First-principles data

[GGA-PBEsol] NbMoNi2Al4 (P-4m2), neutral Al vacancy (next to 4 Al, 4 Nb and 4 Ni), 32-atom cell: density of states within about 0.4 eV of the Fermi energy = 0.845 states/eV per atom
[HSE06] Bi2 Ga1 Y6 (P-62m), point defect V(Y)× (11-fold site), 27-atom cell: density of states within about 0.4 eV of the Fermi energy = 0.948 states/eV per atom